Calculated properties

- Sr-Fe-Zn-Ga compound SrFeZnGa2 in P4/mmm: r2SCAN meta-GGA Vzz(Sr) 0.66 ×10²¹ V/m², Sr quadrupolar asymmetry parameter ηQ 0.00, modulus of the strontium nuclear quadrupole coupling e²Qq/h 4.85 MHz, highest Sr NQR frequency 0.808 MHz, Vzz(Fe) -1.68 ×10²¹ V/m², Fe quadrupolar asymmetry parameter ηQ 0.00
- SrMgInSn2 in I-4m2: r2SCAN meta-GGA Vzz(Sn) -16.4 ×10²¹ V/m², Sn quadrupolar asymmetry parameter ηQ 0.65
- Ba3CeFe2O8 in P-3m1: r2SCAN+U Vzz(Fe) -9.06 ×10²¹ V/m², Fe quadrupolar asymmetry parameter ηQ 0.00
- thallium uranium neptunium sulfide Tl2UNpS6 in P21/c: r2SCAN+rVV10 Vzz(Tl) -4.63 ×10²¹ V/m², Tl quadrupolar asymmetry parameter ηQ 0.82
- Rh-Au compound RhAu8 in I4/mmm: r2SCAN meta-GGA Vzz(Rh) 0.62 ×10²¹ V/m², Rh quadrupolar asymmetry parameter ηQ 0.00
- pyrochlore yttrium iridate: r2SCAN meta-GGA Vzz(Y) -11.4 ×10²¹ V/m², Y quadrupolar asymmetry parameter ηQ 0.00
- MnNa2GeF6 in R3: r2SCAN+U Vzz(Mn) 0.03 ×10²¹ V/m², Mn quadrupolar asymmetry parameter ηQ 0.00, modulus of the manganese nuclear quadrupole coupling e²Qq/h 0.238 MHz, highest Mn NQR frequency 0.071 MHz, Vzz(Ge) -1.40 ×10²¹ V/m², Ge quadrupolar asymmetry parameter ηQ 0.00
- NiPdB in P21/m: r2SCAN meta-GGA Vzz(Ni) -2.38 ×10²¹ V/m², Ni quadrupolar asymmetry parameter ηQ 0.47, modulus of the nickel nuclear quadrupole coupling e²Qq/h 9.34 MHz, highest Ni NQR frequency 4.84 MHz, Vzz(Pd) -3.99 ×10²¹ V/m², Pd quadrupolar asymmetry parameter ηQ 0.52